First-principles data

With r²SCAN, we obtain for a neutral vacant O site (next to 1 W) in barium scandium tungsten oxide Ba3Sc2WO9 [P-3m1] (30-site supercell) a maximum displacement of a host atom from its unrelaxed position of 0.198 angstrom.

With GGA-PBEsol, we obtain for neutral interstitial As in Al1 As2 In2 P1 [P1] (24-site supercell) a maximum displacement of a host atom from its unrelaxed position of 1.263 angstrom.

With r²SCAN, we obtain for neutral interstitial F in calcium zinc fluoride CaZn3F8 [Cm] (36-site supercell) a maximum displacement of a host atom from its unrelaxed position of 0.789 angstrom.

With r²SCAN, we obtain for neutral interstitial La in Ca-La-Al compound Ca2LaAl9 [C2/m] (36-site supercell) a maximum displacement of a host atom from its unrelaxed position of 1.314 angstrom.

Calculations on a neutral Cu interstitial defect in Ca2 Li1 N1 Te1 [P4/mmm] (30-site supercell) with r²SCAN yield a maximum displacement of a host atom from its unrelaxed position of 1.127 angstrom.

With r²SCAN, we obtain for a neutral K interstitial in K2AuSb [Cmcm] (32-atom cell) a maximum displacement of a host atom from its unrelaxed position of 0.817 angstrom.

Calculations on a neutral B interstitial defect in Ba-Pd-Au-Sn compound Ba2Pd3AuSn4 [P-4m2] (30-site supercell) with r²SCAN yield a maximum displacement of a host atom from its unrelaxed position of 0.510 angstrom.

Calculations on a neutral vacant Cs site in cesium neptunium silver sulfide CsNpAgS3 [Cmcm] (36-site supercell) with GGA-PBEsol yield a maximum displacement of a host atom from its unrelaxed position of 0.246 angstrom.

With r²SCAN, we obtain for a neutral H interstitial defect in Cs1 F6 K1 Se1 [P312] (27-site supercell) a maximum displacement of a host atom from its unrelaxed position of 0.076 angstrom.

Calculations on neutral interstitial N in indium gallium aluminum nitride InGa6AlN8 [F-43m] (32-site supercell) with r²SCAN yield a maximum displacement of a host atom from its unrelaxed position of 0.579 angstrom.

Calculations on a neutral vacant Ge site (9-fold site) in Ca5 Ge3 H1 [I4/mcm] (36-site supercell) with r²SCAN yield a maximum displacement of a host atom from its unrelaxed position of 0.191 angstrom.

Calculations on a neutral Li interstitial in HfZr2TiO8 [P-42m] (24-atom cell) with r²SCAN yield a maximum displacement of a host atom from its unrelaxed position of 0.203 angstrom.